Relaxed structures from a DFT study of an N vacancy near the interface of Si3N4 on the polar faces of Al0.25Ga0.75N

They can include metastable forms and reference structures, such as a clean host or a free molecule. Learned potentials proposed many of the starting structures, and made any amorphous part.

A periodic cell (Al20Ga55H21N145Si50, charge -3), relaxed in r2SCAN:
291
Lattice="11.4786 0 0 -0.4415 11.4701 0 -0.3003 -0.2072 23.7841" pbc="T T T"
H 7.231 10.326 0.013
N 10.199 1.181 0.466
N 0.029 6.61 0.539
N 9.153 4.399 0.671
N 6.972 1.977 0.761
N 3.815 2.709 0.816
N 0.736 3.502 0.83
N 6.075 5.025 0.758
N 2.109 8.891 0.829
N 10.55 9.673 0.812
N 4.296 11.079 0.773
N 1.629 0.407 0.931
N 3.09 5.799 0.929
N 8.286 7.37 0.905
N 5.226 8.037 0.896
N 7.451 10.42 0.994
Al 0.389 1.663 1.348
Ga 8.727 2.48 1.255
Ga 10.128 7.846 1.329
Al 9.236 10.966 1.305
Ga 6.528 0.284 1.431
Ga 3.348 0.892 1.433
Ga 5.675 3.182 1.391
Ga 2.562 4.091 1.445
Ga 10.929 4.854 1.404
Ga 7.825 5.569 1.44
Al 4.749 6.264 1.443
Ga 1.775 7.039 1.369
Al 0.825 10.181 1.405
Ga 6.971 8.63 1.535
Ga 3.885 9.328 1.485
N 9.215 10.933 3.221
N 0.349 1.746 3.262
N 8.767 2.517 3.263
N 5.646 3.322 3.349
N 10.951 4.836 3.314
N 10.091 7.837 3.286
N 0.853 10.069 3.313
N 6.514 0.208 3.372
N 3.481 0.954 3.377
N 2.562 4.055 3.394
N 7.807 5.55 3.362
N 4.81 6.327 3.364
N 1.728 7.108 3.365
N 6.929 8.614 3.442
N 3.884 9.317 3.411
Ga 1.673 0.44 3.915
Ga 10.08 1.242 3.931
Ga 6.984 2.016 3.943
Al 3.029 5.825 3.921
Ga 10.533 9.645 3.924
Ga 3.89 2.754 3.984
Ga 0.79 3.51 3.964
Ga 9.185 4.286 3.958
Al 6.076 5.055 3.969
Ga -0.046 6.601 3.984
Ga 8.319 7.344 3.972
Al 5.203 8.077 4.007
Al 2.127 8.851 3.989
Ga 7.448 10.436 3.968
Ga 4.333 11.142 4.03
N 2.991 5.843 5.845
N 1.691 0.458 5.887
N 10.092 1.226 5.889
N 6.973 1.957 5.914
N 3.888 2.752 5.928
N 0.769 3.543 5.921
N 9.244 4.307 5.911
N 6.097 5.044 5.855
N -0.033 6.556 5.939
N 8.323 7.361 5.909
N 5.181 8.131 5.886
N 2.16 8.849 5.891
N 10.531 9.649 5.878
N 7.413 10.458 5.922
N 4.363 11.127 5.983
Al 6.54 0.213 6.534
Ga 8.756 2.499 6.506
Ga 5.66 3.263 6.537
Ga 2.561 4.051 6.523
Al 10.977 4.802 6.519
Ga 7.865 5.561 6.501
Ga 4.767 6.321 6.513
Al 1.714 7.095 6.486
Ga 10.103 7.871 6.524
Ga 6.97 8.646 6.502
Al 3.886 9.366 6.519
Ga 0.824 10.146 6.545
Ga 9.206 10.917 6.539
Ga 3.447 0.965 6.56
Ga 0.379 1.735 6.554
N 6.533 0.22 8.437
N 10.99 4.791 8.415
N 7.814 5.56 8.441
N 1.723 7.098 8.377
N 6.939 8.63 8.447
N 3.92 9.332 8.409
N 3.42 1.008 8.526
N 0.42 1.704 8.528
N 8.756 2.507 8.453
N 5.623 3.295 8.499
N 2.61 4.012 8.487
N 4.823 6.323 8.473
N 10.095 7.913 8.468
N 0.846 10.197 8.518
N 9.21 10.917 8.495
Ga 9.195 4.318 9.02
Ga -0.05 6.607 9.011
Ga 8.307 7.366 9.02
Al 5.221 8.095 9.025
Ga 10.089 1.24 9.101
Ga 6.98 2.006 9.085
Al 3.895 2.761 9.105
Ga 0.84 3.519 9.132
Al 6.098 5.043 9.057
Ga 3.021 5.82 9.088
Ga 2.148 8.863 9.104
Ga 7.428 10.41 9.086
Ga 4.308 11.14 9.06
Al 1.716 0.457 9.165
Ga 10.558 9.692 9.188
N 9.193 4.325 10.946
N -0.033 6.647 10.931
N 8.335 7.388 10.933
N 5.215 8.096 10.907
N 10.08 1.307 11.044
N 3.905 2.771 11.001
N 6.119 5.019 10.951
N 2.968 5.852 11.035
N 7.439 10.413 11.049
N 4.269 11.059 11
N 1.687 0.459 11.084
N 7.048 1.995 11.057
N 0.824 3.505 11.138
N 2.181 8.813 11.069
N 10.563 9.756 11.21
Ga 10.967 4.875 11.517
Ga 6.476 0.176 11.575
Al 0.361 1.713 11.648
Al 8.799 2.588 11.564
Ga 5.673 3.241 11.623
Ga 7.856 5.626 11.585
Ga 4.783 6.298 11.575
Al 1.654 7.076 11.641
Ga 10.09 7.91 11.606
Ga 6.977 8.604 11.585
Al 3.932 9.279 11.584
Ga 3.473 0.972 11.709
Ga 9.148 11.035 11.75
Ga 2.612 4.068 11.781
Ga 0.94 10.124 11.873
H 0.264 1.526 13.231
H 3.684 1.113 13.275
N 6.158 0.043 13.41
N 8.997 2.958 13.365
N 10.794 5.213 13.45
N 8.068 5.759 13.506
N 5 6.156 13.478
N 1.359 7.148 13.489
N 9.966 7.816 13.505
N 6.961 8.276 13.474
N 4.057 8.738 13.498
N 5.605 3.181 13.705
N 2.975 4.292 13.653
N 9.091 0.042 13.768
N 1.558 9.815 13.803
H 6.575 3.446 13.911
H -0.007 4.549 13.858
Si 9.163 4.571 13.929
H 4.214 9.666 13.922
Si 8.37 7.408 14.024
Si -0.223 6.853 14.108
Si 5.444 7.675 14.096
Si 4.576 4.682 14.205
Si 2.386 8.321 14.24
H 0.474 2.652 14.277
H 9.371 10.999 14.323
Si 5.676 1.377 14.438
Si 8.901 1.742 14.547
Si 7.035 11.227 14.459
N 0.58 3.393 14.987
N 7.324 1.432 15.121
Si 2.194 3.914 15.113
Si 0.926 10.531 15.152
N 1.574 0.737 15.406
N 10.691 10.623 15.547
N 9.229 4.305 15.595
N 4.718 0.509 15.709
N 3.365 2.749 15.705
N 8.434 7.822 15.737
N 10.152 1.829 15.757
N 5.591 7.803 15.813
N 6.779 10.247 15.775
N 4.744 4.833 15.934
N -0.379 6.801 15.873
N 2.811 8.007 15.85
Si 10.653 3.452 16.017
Si -0.058 0.782 16.137
Si 3.08 1.17 16.121
H 9.06 5.09 16.21
N 1.972 5.263 16.24
Si 7.018 8.629 16.299
Si 5.339 10.832 16.73
Si 4.547 3.346 16.828
Si 9.793 7.582 16.757
Si 4.228 8.163 16.848
N 1.265 9.913 16.808
H 6.439 2.077 16.913
Si 3.489 5.426 17.026
Si 0.522 5.754 17.001
Si -0.382 10.18 17.175
N -0.387 4.211 17.459
N 5.713 2.373 17.571
Si 2.351 8.919 17.6
H 6.813 6.056 17.68
N 2.651 1.34 17.777
N 10.276 8.91 17.831
N -0.135 0.306 17.863
N 9.4 6.419 17.941
N 3.501 4.014 18.037
N 4.085 6.693 17.952
N 7.089 8.803 18.015
N 7.005 0.209 18.058
H 2.173 0.565 18.212
H 8.757 2.117 18.45
N 0.63 6.745 18.447
Si 7.922 5.992 18.645
Si 2.682 2.736 18.767
Si 7.409 10.389 18.756
N 9.643 2.206 18.944
Si 10.06 3.884 18.891
Si 5.976 1.27 18.985
N 8.348 4.428 19.194
Si 10.573 6.508 19.212
Si 10.373 0.693 19.269
N 1.955 8.811 19.361
N 9.008 10.67 19.398
Si 4.259 6.281 19.647
Si 6.5 8.147 19.559
Si 10.121 9.298 19.556
N 4.981 -0.076 19.771
N 1.29 3.017 19.787
N 10.931 4.973 19.919
Si 1.569 7.229 19.907
N 3.78 2.311 19.994
N 5.418 4.906 20.015
N 7.493 6.874 20.09
N 4.884 7.952 20.105
N 6.383 2.479 20.225
N 2.557 5.835 20.171
N 9.914 7.749 20.181
N 6.65 9.765 20.18
Si 7.096 4.045 20.288
N 2.139 0.301 20.36
Si 1.119 4.625 20.472
Si 1.665 10.057 20.547
Si 3.779 0.735 20.625
Si 4.88 3.372 20.603
N -0.082 9.89 20.613
Si 4.786 9.746 20.663
Si 1.13 1.596 20.881
N 10.992 0.964 20.96
H -0.451 10.737 21.059
Si 8.693 7.36 21.322
H 0.16 8.213 21.45
N 0.682 7.334 21.488
N 3.139 9.883 21.568
Si 7.269 10.094 21.776
N 8.373 0.276 22.013
N 7.331 4.318 22.026
N 0.748 4.798 22.18
N 9.526 6.007 22.214
N 8.208 8.737 22.168
N 4.082 0.944 22.308
N 4.496 3.651 22.259
N 5.536 10.156 22.263
H 7.578 0.822 22.367
Si 9.83 1.23 22.384
N 1.664 2.29 22.372
N 10.088 3.02 22.375
H 5.462 6.138 22.383
Si -0.191 6.207 22.528
Si 8.937 4.385 22.688
Si 5.752 4.748 22.792
Si 4.053 10.837 22.816
Si 3.415 2.409 22.879
Si 0.349 3.319 22.893
H 1.884 8.661 23.592
H 10.207 9.452 23.57
H 7.93 7.323 23.678
H 4.954 7.888 23.66

A periodic cell (Al20Ga55H21N145Si50, charge +1), relaxed in r2SCAN:
291
Lattice="11.4786 0 0 -0.4415 11.4701 0 -0.3003 -0.2072 23.7841" pbc="T T T"
H 7.258 10.314 0.013
N 10.196 1.2 0.473
N 0.033 6.617 0.562
N 9.172 4.404 0.68
N 6.988 1.974 0.771
N 3.838 2.712 0.823
N 0.75 3.515 0.84
N 6.088 5.022 0.763
N 2.119 8.891 0.841
N 10.558 9.674 0.819
N 4.298 11.078 0.766
N 1.632 0.412 0.931
N 3.096 5.801 0.926
N 8.3 7.366 0.912
N 5.237 8.038 0.904
N 7.463 10.416 0.996
Ga 8.734 2.492 1.25
Ga 10.131 7.857 1.345
Al 9.244 10.962 1.312
Ga 6.533 0.274 1.424
Ga 3.353 0.892 1.434
Al 0.404 1.671 1.359
Ga 5.69 3.182 1.4
Ga 10.946 4.856 1.416
Ga 7.831 5.568 1.449
Al 4.756 6.265 1.447
Ga 1.792 7.043 1.387
Al 0.835 10.185 1.412
Ga 2.583 4.093 1.457
Ga 6.98 8.627 1.541
Ga 3.896 9.328 1.492
N 9.22 10.932 3.228
N 0.353 1.748 3.27
N 8.784 2.51 3.251
N 10.959 4.837 3.32
N 10.095 7.837 3.296
N 0.854 10.072 3.32
N 6.52 0.201 3.367
N 3.484 0.95 3.377
N 5.657 3.315 3.353
N 2.572 4.052 3.401
N 7.819 5.542 3.367
N 4.815 6.323 3.367
N 1.73 7.105 3.374
N 6.941 8.607 3.446
N 3.89 9.316 3.415
Ga 1.679 0.439 3.923
Ga 10.092 1.235 3.942
Ga 6.991 2.007 3.934
Al 3.036 5.822 3.933
Ga 10.541 9.646 3.932
Ga 3.897 2.748 3.988
Ga 0.801 3.51 3.97
Ga 9.194 4.28 3.957
Al 6.079 5.052 3.974
Ga -0.039 6.603 3.997
Ga 8.324 7.338 3.98
Al 5.208 8.073 4.012
Al 2.13 8.852 3.997
Ga 7.448 10.428 3.968
Ga 4.337 11.139 4.033
N 1.686 0.453 5.893
N 10.089 1.221 5.893
N 6.979 1.951 5.902
N 3.887 2.744 5.929
N 0.768 3.537 5.922
N 9.243 4.294 5.904
N 6.097 5.037 5.858
N 2.989 5.838 5.854
N -0.039 6.553 5.945
N 8.326 7.354 5.914
N 5.181 8.124 5.891
N 2.155 8.846 5.898
N 10.528 9.646 5.883
N 7.413 10.449 5.919
N 4.36 11.123 5.983
Al 6.538 0.206 6.531
Ga 8.753 2.491 6.513
Ga 5.661 3.253 6.533
Ga 2.562 4.044 6.525
Al 10.975 4.796 6.524
Ga 7.863 5.551 6.498
Ga 4.766 6.315 6.52
Al 1.712 7.091 6.496
Ga 10.103 7.868 6.534
Ga 6.965 8.637 6.505
Al 3.883 9.359 6.525
Ga 9.201 10.91 6.542
Ga 3.445 0.957 6.563
Ga 0.377 1.73 6.559
Ga 0.823 10.139 6.552
N 6.525 0.207 8.435
N 10.983 4.785 8.421
N 7.815 5.547 8.434
N 1.715 7.092 8.387
N 6.93 8.618 8.449
N 3.908 9.323 8.417
N 3.411 0.994 8.527
N 0.41 1.692 8.531
N 8.748 2.494 8.454
N 5.622 3.276 8.491
N 2.603 4 8.487
N 4.816 6.311 8.479
N 10.093 7.904 8.477
N 0.835 10.186 8.528
N 9.201 10.908 8.494
Ga 9.189 4.304 9.022
Al 6.094 5.026 9.047
Ga -0.05 6.598 9.029
Ga 8.3 7.354 9.014
Al 5.207 8.086 9.034
Ga 10.08 1.229 9.108
Ga 6.971 1.989 9.089
Al 3.89 2.748 9.099
Ga 0.832 3.509 9.13
Ga 3.01 5.809 9.09
Ga 2.141 8.853 9.118
Ga 7.417 10.399 9.082
Ga 4.298 11.127 9.062
Al 1.709 0.447 9.173
Ga 10.547 9.687 9.187
N 9.182 4.305 10.946
N 6.11 4.995 10.942
N 8.321 7.375 10.926
N 5.186 8.086 10.926
N 3.894 2.753 11
N 2.952 5.835 11.04
N -0.032 6.64 10.957
N 7.418 10.398 11.044
N 4.247 11.042 11.006
N 1.682 0.448 11.11
N 10.064 1.291 11.053
N 7.029 1.968 11.063
N 0.807 3.488 11.133
N 2.159 8.803 11.095
N 10.541 9.749 11.21
Ga 10.954 4.858 11.512
Ga 6.455 0.153 11.582
Al 8.776 2.57 11.57
Ga 5.663 3.22 11.625
Ga 7.844 5.607 11.566
Ga 4.77 6.269 11.557
Ga 10.074 7.898 11.594
Ga 6.959 8.588 11.57
Al 3.906 9.266 11.611
Ga 3.475 0.964 11.705
Al 0.343 1.702 11.657
Al 1.659 7.062 11.679
Ga 9.116 11.023 11.749
Ga 2.596 4.047 11.768
Ga 0.916 10.112 11.871
H 0.239 1.505 13.243
H 3.796 1.128 13.303
N 6.075 -0.047 13.413
N 8.931 2.94 13.377
N 10.78 5.192 13.448
N 8.049 5.747 13.483
N 4.977 6.111 13.459
N 9.954 7.808 13.494
N 6.934 8.261 13.462
N 2.961 4.234 13.642
N 1.383 7.128 13.565
N 4.005 8.693 13.595
N 5.571 3.131 13.712
N 9.011 0.009 13.769
N 1.5 9.799 13.847
H 6.545 3.362 13.938
H -0.02 4.531 13.852
Si 9.13 4.555 13.921
Si 8.35 7.387 13.988
H 4.221 9.635 13.967
Si -0.242 6.836 14.086
Si 5.436 7.617 14.07
Si 4.56 4.639 14.191
H 0.436 2.632 14.266
Si 2.34 8.347 14.324
H 9.312 10.993 14.335
Si 5.559 1.297 14.415
Si 8.813 1.714 14.547
Si 6.96 11.173 14.456
N 0.561 3.344 15.005
N 7.23 1.369 15.113
Si 2.188 3.855 15.097
Si 0.802 10.492 15.174
N 1.534 0.676 15.464
N 10.559 10.683 15.508
N 9.202 4.325 15.594
N 3.367 2.687 15.706
N 8.402 7.779 15.709
N 4.641 0.373 15.78
N 10.073 1.839 15.755
N -0.394 6.804 15.85
N 5.58 7.702 15.787
N 6.662 10.164 15.768
N 4.716 4.82 15.927
Si 10.605 3.444 16.001
Si -0.112 0.821 16.124
N 2.737 8.077 16.097
Si 3.035 1.12 16.171
H 9.03 5.117 16.195
N 1.975 5.25 16.189
Si 6.994 8.559 16.287
Si 9.75 7.565 16.721
Si 5.303 10.773 16.747
Si 4.523 3.34 16.824
Si 4.313 8.169 16.839
N 1.011 9.757 16.797
H 6.391 2.037 16.877
Si 0.501 5.697 16.905
Si 3.476 5.44 17.009
Si -0.594 10.216 17.134
N -0.375 4.214 17.432
N 5.68 2.347 17.549
Si 1.67 8.42 17.536
H 6.876 6.032 17.697
N 2.579 1.356 17.804
N 10.113 8.922 17.806
N -0.208 0.328 17.851
N 9.452 6.418 17.939
N 6.852 0.102 18.009
N 3.483 4.04 18.034
N 4.01 6.769 17.955
N 7.062 8.767 18.005
H 2.051 0.612 18.237
N 0.744 6.931 18.257
H 8.745 2.239 18.651
Si 7.978 6 18.672
Si 7.37 10.362 18.73
Si 2.673 2.753 18.78
Si 10.129 3.945 18.902
Si 5.91 1.271 18.968
N 9.698 2.271 19.002
N 8.425 4.457 19.249
Si 10.654 6.625 19.152
Si 10.355 0.72 19.291
N 2.06 8.784 19.262
N 8.96 10.709 19.39
Si 10.075 9.333 19.533
Si 4.304 6.284 19.648
Si 6.516 8.133 19.575
N 4.964 -0.078 19.768
N 1.301 3.039 19.827
N -0.389 5.112 19.814
N 3.827 2.314 19.954
N 5.448 4.913 19.989
Si 1.685 7.28 20.05
N 7.538 6.89 20.1
N 4.901 7.932 20.114
N 6.417 2.478 20.19
N 2.59 5.846 20.192
N 9.964 7.782 20.179
N 6.645 9.761 20.174
Si 7.144 4.036 20.297
N 2.144 0.333 20.359
Si 1.708 10.087 20.436
Si 1.172 4.653 20.494
N -0.038 9.913 20.463
Si 3.782 0.752 20.627
Si 4.914 3.379 20.589
Si 4.79 9.746 20.658
Si 1.131 1.605 20.915
N 10.994 0.941 21.006
H -0.385 10.752 20.953
Si 8.734 7.376 21.322
N 0.727 7.394 21.535
H 0.199 8.269 21.465
N 3.136 9.874 21.516
Si 7.276 10.105 21.77
N 8.367 0.293 22.019
N 7.353 4.314 22.032
N 8.25 8.765 22.149
N 4.521 3.648 22.246
N 0.761 4.825 22.184
N 9.562 6.016 22.2
N 4.085 0.944 22.305
N 5.534 10.15 22.254
H 7.569 0.825 22.389
Si 9.808 1.257 22.39
N 1.679 2.305 22.392
N 10.114 3.039 22.369
H 5.487 6.137 22.383
Si -0.174 6.224 22.556
Si 8.959 4.395 22.696
Si 5.77 4.747 22.799
Si 4.05 10.832 22.806
Si 3.438 2.414 22.889
Si 0.373 3.343 22.906
H 1.893 8.661 23.604
H 10.199 9.443 23.579
H 7.943 7.308 23.685
H 4.966 7.888 23.667

A periodic cell (Al20Ga55H21N145Si50, charge +1), relaxed in r2SCAN:
291
Lattice="11.4786 0 0 -0.4415 11.4701 0 -0.3003 -0.2072 23.7841" pbc="T T T"
H 7.298 10.298 0.024
N 10.216 1.197 0.476
N 0.067 6.628 0.513
N 9.194 4.404 0.677
N 7.006 1.974 0.773
N 3.846 2.712 0.841
N 0.77 3.526 0.831
N 6.111 5.019 0.78
N 2.144 8.896 0.837
N 10.582 9.679 0.814
N 4.326 11.061 0.796
N 1.655 0.415 0.933
N 3.121 5.803 0.915
N 8.322 7.365 0.918
N 5.264 8.035 0.91
N 7.489 10.417 1.007
Ga 8.755 2.492 1.25
Ga 10.159 7.857 1.326
Al 9.269 10.965 1.318
Ga 6.561 0.273 1.433
Ga 3.375 0.888 1.446
Al 0.425 1.676 1.356
Ga 5.704 3.176 1.409
Ga 10.97 4.87 1.399
Ga 1.813 7.045 1.368
Al 0.858 10.189 1.413
Ga 2.601 4.101 1.46
Ga 7.857 5.569 1.455
Al 4.778 6.265 1.454
Ga 7.005 8.628 1.55
Ga 3.919 9.317 1.51
N 9.244 10.939 3.23
N 0.374 1.758 3.266
N 8.804 2.516 3.25
N 10.979 4.848 3.305
N 10.12 7.843 3.282
N 0.877 10.079 3.319
N 6.543 0.209 3.373
N 3.504 0.956 3.385
N 5.676 3.32 3.358
N 2.59 4.061 3.401
N 7.84 5.547 3.37
N 4.835 6.328 3.369
N 1.751 7.112 3.36
N 3.911 9.319 3.426
N 6.963 8.613 3.453
Ga 1.698 0.447 3.925
Ga 10.114 1.244 3.942
Ga 7.012 2.015 3.94
Al 3.054 5.831 3.932
Ga 10.563 9.651 3.928
Ga 3.915 2.756 3.99
Ga 0.82 3.52 3.966
Ga 9.218 4.287 3.953
Al 6.1 5.057 3.975
Ga -0.018 6.611 3.989
Ga 8.35 7.344 3.977
Al 5.23 8.077 4.018
Al 2.149 8.857 3.996
Ga 7.471 10.436 3.971
Ga 4.358 11.146 4.036
N 1.704 0.468 5.893
N 10.109 1.234 5.891
N 6.999 1.966 5.905
N 3.904 2.758 5.929
N 0.785 3.551 5.918
N 9.265 4.305 5.899
N 6.116 5.048 5.858
N 3.007 5.85 5.85
N -0.019 6.563 5.937
N 8.349 7.365 5.909
N 5.202 8.134 5.894
N 2.173 8.857 5.895
N 10.548 9.657 5.876
N 7.434 10.463 5.919
N 4.379 11.137 5.984
Al 6.557 0.22 6.53
Ga 8.774 2.505 6.514
Ga 5.676 3.266 6.537
Ga 2.578 4.057 6.525
Al 10.994 4.808 6.523
Ga 7.884 5.562 6.493
Ga 4.783 6.325 6.518
Al 1.73 7.101 6.492
Ga 10.126 7.88 6.529
Ga 6.99 8.65 6.498
Al 3.902 9.373 6.519
Ga 0.842 10.152 6.548
Ga 9.224 10.923 6.539
Ga 3.463 0.973 6.567
Ga 0.395 1.746 6.56
N 6.544 0.228 8.431
N 10.999 4.801 8.419
N 7.834 5.563 8.427
N 1.732 7.104 8.38
N 6.955 8.637 8.44
N 3.928 9.344 8.407
N 3.428 1.019 8.53
N 0.426 1.713 8.53
N 8.767 2.511 8.456
N 5.633 3.295 8.495
N 2.615 4.017 8.485
N 4.83 6.325 8.475
N 10.116 7.921 8.469
N 0.856 10.204 8.52
N 9.224 10.926 8.49
Ga 9.205 4.322 9.026
Al 6.114 5.045 9.043
Ga -0.033 6.613 9.026
Ga 8.323 7.37 9.002
Al 5.229 8.105 9.011
Ga 10.099 1.244 9.111
Ga 6.987 2.011 9.085
Al 3.898 2.774 9.114
Ga 0.849 3.528 9.136
Ga 3.022 5.822 9.089
Ga 2.161 8.866 9.104
Ga 7.437 10.423 9.071
Ga 4.315 11.149 9.059
Al 1.724 0.466 9.171
Ga 10.57 9.704 9.183
N 6.132 5.023 10.937
N 8.347 7.396 10.911
N 5.217 8.107 10.894
N 3.892 2.799 11.024
N 9.193 4.327 10.951
N 2.959 5.853 11.042
N -0.017 6.656 10.952
N 7.437 10.433 11.032
N 4.265 11.072 10.999
N 1.689 0.469 11.096
N 10.079 1.304 11.059
N 7.04 2.003 11.057
N 0.819 3.513 11.138
N 2.187 8.814 11.072
N 10.571 9.767 11.205
Ga 10.964 4.879 11.52
Ga 4.781 6.298 11.52
Ga 6.99 8.619 11.529
Ga 6.469 0.189 11.573
Al 8.792 2.588 11.568
Ga 5.672 3.255 11.612
Ga 7.863 5.64 11.574
Ga 10.096 7.919 11.588
Al 3.936 9.289 11.583
Ga 3.475 0.987 11.718
Al 0.359 1.725 11.667
Al 1.669 7.085 11.671
Ga 9.14 11.03 11.745
Ga 2.585 4.086 11.821
Ga 0.963 10.13 11.855
H 3.68 1.157 13.288
H 0.265 1.579 13.255
N 6.102 0.069 13.405
N 8.96 2.938 13.374
N 10.784 5.214 13.45
N 4.991 6.149 13.419
N 6.992 8.322 13.419
N 8.069 5.788 13.497
N 9.98 7.843 13.483
N 4.095 8.717 13.517
N 1.392 7.16 13.563
N 5.563 3.192 13.741
N 2.892 4.371 13.735
N 9.024 -0.023 13.816
N 1.666 9.839 13.802
H 6.529 3.481 13.947
H -0.016 4.563 13.868
Si 9.136 4.566 13.916
H 4.278 9.652 13.919
Si 8.385 7.443 14
Si 5.516 7.655 13.991
Si -0.236 6.864 14.096
Si 4.528 4.702 14.183
H 0.526 2.758 14.342
Si 2.442 8.328 14.291
H 9.322 10.94 14.346
Si 5.657 1.407 14.435
Si 6.938 11.19 14.481
Si 8.867 1.708 14.554
N 7.29 1.398 15.149
N 0.571 3.468 15.088
Si 1.011 10.615 15.103
Si 2.173 4.035 15.261
N 1.596 0.829 15.395
N 10.786 10.629 15.523
N 9.161 4.286 15.58
N 4.661 0.572 15.72
N 5.694 7.571 15.718
N 8.408 7.926 15.702
N 6.459 10.164 15.748
N 10.137 1.807 15.754
N 3.365 2.89 15.801
N 11.004 6.803 15.84
N 4.671 5.052 15.905
Si 10.583 3.442 16.023
N 3 7.889 15.978
Si -0.045 0.785 16.128
Si 3.077 1.281 16.136
H 8.987 5.074 16.19
Si 6.93 8.594 16.288
Si 4.372 6.75 16.366
N 1.856 5.26 16.579
Si 9.734 7.633 16.728
N 1.419 9.895 16.689
Si 5.154 10.894 16.74
H 6.366 2.212 16.892
Si 4.488 3.586 16.896
Si 0.298 5.781 17.012
Si -0.234 10.149 17.131
Si 2.782 9.088 17.308
N 10.938 4.225 17.473
N 5.659 2.515 17.569
H 6.72 6.058 17.715
N 2.692 1.251 17.806
N 10.303 8.934 17.755
N -0.059 0.282 17.858
N 9.308 6.468 17.924
N 6.825 0.175 17.985
Si 2.755 5.363 18.049
N 4.036 6.522 18.041
N 7.034 8.826 17.993
H 2.111 0.478 18.093
N 3.448 3.881 18.214
N 0.443 6.805 18.424
H 8.74 2.03 18.456
Si 7.863 5.982 18.639
Si 7.362 10.427 18.698
Si 2.643 2.559 18.871
Si 9.954 3.85 18.874
Si 5.894 1.327 18.958
N 9.618 2.158 18.959
N 2.216 8.796 19.122
N 8.274 4.405 19.155
Si 10.452 6.509 19.232
Si 10.402 0.664 19.257
N 8.983 10.681 19.322
Si 10.107 9.298 19.444
Si 6.566 8.199 19.564
Si 4.559 6.351 19.674
Si 1.502 7.293 19.716
N 4.984 -0.041 19.788
N 1.202 2.929 19.797
N 2.326 5.716 19.773
N 10.8 4.948 19.909
N 3.747 2.275 20.111
N 5.452 4.899 20.056
N 7.482 6.874 20.093
N 4.956 7.973 20.122
N 6.356 2.473 20.226
N 9.866 7.795 20.177
N 6.669 9.821 20.166
Si 7.111 4.004 20.321
N 2.153 0.287 20.376
Si 0.937 4.542 20.414
N 0.025 9.846 20.351
Si 1.774 10.033 20.351
Si 4.864 3.361 20.633
Si 3.783 0.689 20.711
Si 4.828 9.81 20.658
Si 1.114 1.532 20.94
H -0.33 10.625 20.925
N 10.984 0.877 21.012
Si 8.683 7.384 21.34
N 0.735 7.339 21.373
H 0.24 8.234 21.372
N 3.184 9.897 21.489
Si 7.28 10.124 21.781
N 8.371 0.298 22.03
N 7.365 4.295 22.04
N 0.759 4.805 22.128
N 9.548 6.031 22.208
N 8.188 8.753 22.18
N 4.516 3.655 22.286
N 5.555 10.166 22.263
H 7.577 0.827 22.412
N 4.087 0.922 22.376
Si 9.819 1.241 22.388
N 1.674 2.279 22.395
N 10.125 3.023 22.369
H 5.511 6.127 22.405
Si -0.156 6.231 22.489
Si 8.975 4.393 22.695
Si 5.785 4.735 22.824
Si 4.075 10.816 22.843
Si 3.431 2.403 22.909
Si 0.383 3.334 22.898
H 1.925 8.677 23.601
H 10.234 9.458 23.575
H 7.953 7.314 23.693
H 4.993 7.889 23.674
